Simulation summary

When a film of molybdenum monoboride on β-Ga2O3(100) is calculated with r2SCAN with HSE06 band edges (remark: this method failed its lab check), the electron barrier is 0.23 eV and the hole barrier is 3.96 eV.

When NiAl(110) on ZrSi(111) (FeB structure) is calculated with r2SCAN+rVV10, the work of separation is 2.69 J/m², the work of adhesion (at most twice the metal's surface energy) is 2.69 J/m², the contact angle is 70 degrees and the spacing is 1.22 Å.

We ran r²SCAN on the zirconia/crystalline MoZrC2 interface, with 2 interfacial O atoms per nm² (remark: a learned potential made the glass; this method failed its lab check) and found that its effective work function is 3.674 eV.

When a film of titanium monosilicide on AlGaAs2(110) is calculated with r2SCAN with HSE06 band edges (remark: this method failed a lab check: a barrier's change between two contacts on one III–V crystal; this method failed a lab check: a barrier's change between two nitrides or other such compounds on Si or Ge), the electron barrier is 0.86 eV and the hole barrier is 0.88 eV.

We ran r2SCAN+rVV10 on Fm-3m MnSe(100) on Fm-3m CdO(100) and found that its work of separation is 0.80 J/m², its shortest distance across is 2.09 Å and its interface dipole is 0.47 eV.

When the Al0.9Ga0.1O1.09N0.27/gallium nitride heterojunction is calculated with dielectric-dependent PBE0 (remark: a learned potential made the glass), the theoretical insulator gap is 5.751 eV.

When a film of LaZn on silicon(001) is calculated with r²SCAN, the interface energy is -0.52 J/m².

When a film of iridium oxide on cadmium telluride (110) is calculated with r2SCAN with HSE06 band edges (remark: this method failed a lab check: a barrier's change between two contacts on one III–V crystal; this method failed a lab check: a barrier's change between two nitrides or other such compounds on Si or Ge), the electron barrier is 0.61 eV and the hole barrier is 0.63 eV.